| crystal | space group | method | result |
|---|---|---|---|
| SrZn₂InGe | I4mm | PET-OMAD-S (machine-learned potential) | C44 20.98 GPa; ν_VRH 0.301; longitudinal wave speed cL in a polycrystal 3.704 km s⁻¹; polycrystalline transverse sound velocity 1.978 km s⁻¹; Debye temperature ΘD from the average sound velocity 236.7 K |
| Co₈Ni | I4/mmm | HSE06 | magnetic moment per atom 1.79 μB per atom |
| Zn4SnS5 | R-3m | vdW-DF-C09 | ΔHf -0.72 eV/atom |
| Au2CdSiS2Se2 | Fmm2 | MACE-MPA-0 (machine-learned potential) | ΔHf -0.27 eV/atom |